(100)-oriented Si₀.₅Ge₀.₅ with a 2×1 surface whose dimer atoms each carry one H, etch step (*Si)2SiH2 + H(g) → (*Si)SiH3 + *Si• (H• breaking the Si-Si back bond; once the site has reacted with 1 H2), at a site with one Si that starts bonded to H at 1.49, H at 1.49, Si at 2.35 and Si at 2.35 Å, whose 2.35 Å bond breaks, 1.22 nm² cell | r2SCAN+rVV10 (remark: its k-points omit Γ, so the gap may be too wide; one random arrangement of the alloy) | energy of the highest occupied state of the initial slab, referenced to vacuum -5.07 eV | LUMO level of the slab before the etch step (E_vac = 0) -3.31 eV
a-SiO₂ at a surface coverage of 4.1 OH/nm², reaction O-H* + SiMe(OMe)3 → O-SiMe(OMe)2* + MeOH (first ligand exchange), 1.45 nm² surface cell | r2SCAN+rVV10 (remark: one patch of a glass that a learned potential made) | energy of the slab's highest occupied state with respect to vacuum prior to reaction -8.14 eV | vacuum-aligned lowest empty level of the slab before the surface reaction -1.94 eV | change in the slab's outward dipole per supercell on going from the initial surface to the saddle point 0.24 e Å
hydroxylated monoclinic HfO2(001), with 7.6 bridging OH per nm², reaction O-H* + GaMe3 → O-GaMe2* + CH4 (first ligand exchange), 1.06 nm² surface cell | r2SCAN+rVV10 | E_HOMO (slab, vs. vacuum, after reaction, any gas product removed) -6.42 eV | slab ε_LUMO referenced to the vacuum level (after the step, any evolved gas removed) -2.03 eV | net change over the step in the simulation cell's out-of-plane dipole (positive outwards, initial surface to final surface, any gas-phase product removed) 0.17 e Å
hydroxylated MgO(111), with 13.1 bridging OH per nm², reaction O-H* + InMe3 → O-InMe2* + CH4 (first ligand exchange), 0.91 nm² surface cell | r2SCAN+rVV10 | E_HOMO (slab, vs. vacuum, after reaction, any gas product removed) -4.95 eV | slab ε_LUMO referenced to the vacuum level (after the step, any evolved gas removed) -1.70 eV | net change over the step in the simulation cell's out-of-plane dipole (positive outwards, initial surface to final surface, any gas-phase product removed) -0.58 e Å
initially bare wurtzite ZnO(101̄0) after replacing 3.0 O per nm² by 2 Br apiece, surface unit cell of 1.34 nm² | HSE06//r2SCAN+rVV10 (remark: a rebuilt layer, which a real surface needn't reach) | valence band maximum of the slab relative to vacuum -7.45 eV | slab EC relative to the vacuum level -4.78 eV
amorphous Al₂O₃ with 7.2 × 10¹⁴ F atoms/cm², etch step *AlF2 + HF(g) → *AlF2-F + H (on 1 O) (HF splitting its H-F bond), initial bond lengths of the site's one Al: Al–F 1.65 and 1.72 Å, Al–O 1.79 and 1.82 Å, 1.11 nm² surface cell | r2SCAN+rVV10 (remark: one patch of a glass that a learned potential made; one site of one small amorphous model; the surface is metastable, as it has a lower form) | energy of the highest occupied state of the initial slab, referenced to vacuum -8.39 eV | LUMO level of the slab before the etch step (E_vac = 0) -3.91 eV | μ⊥(TS) − μ⊥(initial surface) per cell, positive toward the vacuum 0.04 e Å
Al-adatom (2 × 2) structure of the clean AlN(0001) surface, neutral Ga atom on Al's site, 1.00 nm² surface cell | r2SCAN+rVV10 (remark: its k-points omit Γ, so the gap may be too wide) | highest occupied level of the slab (with Ga in the fifth atomic layer, relative to vacuum) -4.50 eV | lowest unoccupied level of the slab (with Ga in the fifth atomic layer, relative to vacuum) -3.01 eV
Cl-covered Ge(100) at 6.3 Cl atoms/nm², starting from the clean p(2×2) buckled-dimer surface, surface unit cell of 1.28 nm² | r2SCAN+rVV10 (remark: this method missed its lab check on level shifts) | valence band maximum of the slab relative to vacuum -6.40 eV | slab EC relative to the vacuum level -5.08 eV
a-TiO₂ with a surface OH coverage of 4.1 per nm², full inhibitor layer of acetylacetone (enol) (bound by Hacac + OH* → C5H7O2* + H2O), inhibitor coverage 2.0 nm⁻² (molecules), 1.46 nm² cell | r2SCAN+rVV10 (remark: one patch of a glass that a learned potential made; sensitive to the site) | highest occupied level of the slab relative to vacuum -5.47 eV | lowest unoccupied eigenvalue of the slab, aligned to the vacuum level -2.82 eV
β-Si₃N₄(0001) slab capped with 6.0 NH₂/nm² and 6.0 NH/nm², etch step (*N)2(*NH)Zr(NH2) + HCl(g) → (*N)2(*NH)ZrCl + NH3(g) (HCl replacing NH2; Zr in place of the reacting Si atom; the site also has a dative bond to *NH), 1.50 nm² supercell | r2SCAN+rVV10 | energy of the highest occupied state of the initial slab, referenced to vacuum -4.28 eV | LUMO level of the slab before the etch step (E_vac = 0) -0.63 eV | highest occupied eigenvalue of the reacted slab, referenced to the vacuum level, with no gas-phase products present -4.78 eV | position of the slab's lowest empty electronic level after the step and loss of any gaseous product (vacuum level set to zero) -1.05 eV
GaN(101̄0) facet whose top Ga atoms each carry one OH and whose top N atoms each carry one H, etch step *Ga + *OH + HF(g) → *Ga-F + H2O(g) (HF turning OH into H2O), 0.99 nm² supercell | r2SCAN+rVV10 | energy of the highest occupied state of the initial slab, referenced to vacuum -6.52 eV | LUMO level of the slab before the etch step (E_vac = 0) -3.64 eV | μ⊥(TS) − μ⊥(initial surface) per cell, positive toward the vacuum 0.04 e Å
(2×1)-reconstructed Si(100) surface with one NH₂/H pair on every dimer and all NH₂ on the same side of the row, etch step (*Si)2(*SiH)Si(NH2) + HF(g) + H2O(g) → (*Si)2SiF(NH2) + *SiH2 + H2O(g) (HF breaking the Si-Si dimer bond, with H2O as the proton's relay), 1.18 nm² supercell | r2SCAN+rVV10 (remark: its k-points omit Γ, so the gap may be too wide) | energy of the highest occupied state of the initial slab, referenced to vacuum -4.54 eV | LUMO level of the slab before the etch step (E_vac = 0) -3.02 eV | highest occupied eigenvalue of the reacted slab, referenced to the vacuum level, with no gas-phase products present -4.52 eV
bare bixbyite In2O3(111), 1.78 nm² cell | r2SCAN+rVV10 | valence band maximum of the slab relative to vacuum -6.51 eV | slab EC relative to the vacuum level -5.09 eV
amorphous Ta2O5 with 4.7 OH per nm², reaction O-H* + HfCl4 → O-HfCl3* + HCl (first ligand exchange), 1.27 nm² cell | r2SCAN+rVV10 (remark: one patch of a glass that a learned potential made) | energy of the slab's highest occupied state with respect to vacuum prior to reaction -6.64 eV | vacuum-aligned lowest empty level of the slab before the surface reaction -2.91 eV | change in the slab's outward dipole per supercell on going from the initial surface to the saddle point -1.12 e Å
(011̄2) surface of GaF₃ with one extra GaF₃ unit, surface unit cell of 2.01 nm² | HSE06-D3(BJ)//r2SCAN+rVV10 | valence band maximum of the slab relative to vacuum -11.37 eV | slab EC relative to the vacuum level -5.35 eV
clean Si(001)-2×1, strained by +1.5% in its plane, neutral C atom on Si's site, 2.44 nm² surface cell | r2SCAN+rVV10 (remark: its k-points omit Γ, so the gap may be too wide) | highest occupied level of the slab (with C in the sixth atomic layer, relative to vacuum) -5.25 eV | lowest unoccupied level of the slab (with C in the sixth atomic layer, relative to vacuum) -4.85 eV | highest occupied level of the slab (with C in the ninth atomic layer, relative to vacuum) -5.26 eV | lowest unoccupied level of the slab (with C in the ninth atomic layer, relative to vacuum) -4.85 eV
NiF2(110), 1.20 nm² cell | r2SCAN+rVV10 | valence band maximum of the slab relative to vacuum -7.09 eV | slab EC relative to the vacuum level -5.41 eV
HF-dosed m-ZrO₂(1̄11), initially clean, at an uptake of 10.5 HF nm⁻², surface unit cell of 1.33 nm² | HSE06//r2SCAN+rVV10 (remark: a rebuilt layer, which a real surface needn't reach) | valence band maximum of the slab relative to vacuum -7.82 eV | slab EC relative to the vacuum level -2.64 eV
initially unpassivated, dimerized diamond (100) in the symmetric (2×1) structure, after adsorbing 1.0 oxygen atoms per nm², surface unit cell of 1.01 nm² | HSE06//r2SCAN+rVV10 (remark: r2SCAN+rVV10 missed its lab check on level shifts; r2SCAN+rVV10's magnetism here may be an artefact) | valence band maximum of the slab relative to vacuum -6.50 eV | slab EC relative to the vacuum level -3.91 eV
(101̄4) facet of MnCl₂, surface unit cell of 1.58 nm² | HSE06-D3(BJ)//r2SCAN+rVV10 | valence band maximum of the slab relative to vacuum -7.09 eV | slab EC relative to the vacuum level -2.89 eV
(110) surface of ZnF₂ with one extra ZnF₂ unit, surface unit cell of 1.65 nm² | HSE06-D3(BJ)//r2SCAN+rVV10 | valence band maximum of the slab relative to vacuum -9.48 eV | slab EC relative to the vacuum level -3.92 eV